polar Pca2₁ phase of ZrO2 with 6.25 cat.% La and 6.25 cat.% Ta, no applied stress, random alloy modelled by one Zr28La2Ta2O64 SQS, single-domain, axis convention: 1 the longest axis, 3 parallel to P on the fluorite-referenced branch | r2SCAN (remark: not checked against measurements) | piezoelectric stress coefficient e33 -1.72 C/m² | piezoelectric stress coefficient e31 -2.32 C/m² | piezoelectric stress coefficient e32 -1.89 C/m² | piezoelectric stress coefficient e15 -0.34 C/m² | piezoelectric stress coefficient e24 0.77 C/m²
wurtzite AlN co-doped with Mg (8.33% of cation sites) and Zr (8.33% of cation sites), stress-free, Al40Mg4Zr4N48 SQS supercell, one configuration, monodomain | LDA (remark: not checked against measurements) | piezoelectric stress coefficient e33 2.10 C/m² | piezoelectric stress coefficient e31 -0.74 C/m² | piezoelectric stress coefficient e15 -0.37 C/m² | effective piezoelectric stress coefficient e31,f of a clamped film -1.62 C/m²
polar o-HfO2 with 12.5% of the cations replaced by Ce, (111)-oriented film, ε = 0% (biaxial), one Hf28Ce4O64 special quasirandom structure, monodomain, x1 along the long cell axis, x3 along P referenced to fluorite | r2SCAN (remark: not checked against measurements) | piezoelectric stress coefficient e33 -1.36 C/m² | piezoelectric stress coefficient e31 -1.77 C/m² | piezoelectric stress coefficient e32 -1.36 C/m² | piezoelectric stress coefficient e15 -0.24 C/m² | piezoelectric stress coefficient e24 0.63 C/m²
wurtzite AlN co-doped with Sr (4.17% of cation sites) and Si (4.17% of cation sites), stress-free, Al44Sr2Si2N48 SQS supercell, one configuration, monodomain | HSE06 (remark: not checked against measurements) | piezoelectric stress coefficient e33 1.51 C/m² | piezoelectric stress coefficient e31 -0.52 C/m² | piezoelectric stress coefficient e15 -0.37 C/m² | effective piezoelectric stress coefficient e31,f of a clamped film -0.98 C/m²
wurtzite Zn0.67Mg0.33O:Hf with 4.17% cation-site substitution and 4.17% of cation sites vacant for charge compensation, stress-free, Zn28Mg16Hf2O48 SQS supercell, one configuration, monodomain | PBEsol (remark: not checked against measurements) | piezoelectric stress coefficient e33 1.63 C/m² | piezoelectric stress coefficient e31 -0.46 C/m² | piezoelectric stress coefficient e15 -0.37 C/m² | effective piezoelectric stress coefficient e31,f of a clamped film -1.68 C/m²
wurtzite AlN with Hf on 18.8% of the cation sites and compensating vacancies on 6.25% of the cation sites, stress-free, one quasi-random Al36Hf9N48 cell, single domain | PBEsol (remark: not checked against measurements) | piezoelectric stress coefficient e33 2.98 C/m² | piezoelectric stress coefficient e31 -0.46 C/m² | piezoelectric stress coefficient e15 -0.31 C/m² | effective piezoelectric stress coefficient e31,f of a clamped film -2.04 C/m²
polar Pca2₁ phase of Hf0.5Zr0.5O2 with 12.5 cat.% Ga and 12.5 cat.% Ta, no applied stress, random alloy modelled by one Hf12Zr12Ga4Ta4O64 SQS, single-domain, axis convention: 1 the longest axis, 3 parallel to P on the fluorite-referenced branch | HSE06 (remark: not checked against measurements; the polar phase is strongly distorted; functionals disagree widely) | piezoelectric stress coefficient e33 -2.99 C/m²
wurtzite GaN with 16.7% B on the cation sublattice, (0001) film, +2% biaxial strain, one Ga40B8N48 SQS, single-domain | r2SCAN+rVV10 (remark: not checked against measurements) | piezoelectric stress coefficient e33 0.95 C/m² | piezoelectric stress coefficient e31 -0.09 C/m² | piezoelectric stress coefficient e15 -0.08 C/m² | effective piezoelectric stress coefficient e31,f of a clamped film -0.31 C/m²
polar orthorhombic (Pca21) Hf0.5Zr0.5O2, (001)-oriented film, ε = -3% (biaxial), one Hf16Zr16O64 special quasirandom structure, monodomain, x1 along the long cell axis, x3 along P referenced to fluorite | r2SCAN+rVV10 (remark: not checked against measurements; functionals disagree widely) | piezoelectric stress coefficient e33 -0.55 C/m²
wurtzite GaN with Sc on 25% of the cation sites, (0001) film at -1% biaxial strain, one quasi-random Ga36Sc12N48 cell, single domain | PBEsol (remark: not checked against measurements) | piezoelectric stress coefficient e33 1.19 C/m² | piezoelectric stress coefficient e31 -0.57 C/m² | piezoelectric stress coefficient e15 -0.32 C/m² | effective piezoelectric stress coefficient e31,f of a clamped film -1.08 C/m²
polar orthorhombic (Pca21) Hf0.5Zr0.5O2 with N on 3.12% of the anion sites and compensating vacancies on 1.56% of the O sites, stress-free, one quasi-random Hf16Zr16O61N2 cell, single domain, axis 1 the long one and 3 along the polarization as counted from fluorite | r2SCAN (remark: not checked against measurements) | piezoelectric stress coefficient e33 -1.02 C/m² | piezoelectric stress coefficient e31 -1.55 C/m² | piezoelectric stress coefficient e32 -1.44 C/m² | piezoelectric stress coefficient e15 -0.23 C/m² | piezoelectric stress coefficient e24 0.65 C/m²
polar orthorhombic (Pca21) Hf0.5Zr0.5O2 with Sm on 12.5% of the cation sites and compensating vacancies on 3.12% of the O sites, stress-free, one quasi-random Hf14Zr14Sm4O62 cell, single domain, axis 1 the long one and 3 along the polarization as counted from fluorite | HSE06 (remark: not checked against measurements; the polar phase is strongly distorted; functionals disagree widely) | piezoelectric stress coefficient e33 0.10 C/m²